Calculated properties

[HSE06] Be₆ZnS₂Se₅ (R3m): mean atomic volume = 17.1 Å³/atom
[r2SCAN+rVV10] MgLaNi₂Bi₂ (P-3m1) (remark: doubtful: it includes the strain energy of another functional's geometry): E_f = -0.43 eV atom⁻¹
[HSE06] ScYTa₂O₈ (P2): mean atomic volume = 12.2 Å³/atom
[HISS] Ca₂NiPt₃ (R-3m) (remark: without LO-TO splitting): highest Γ-point phonon frequency = 248 1/cm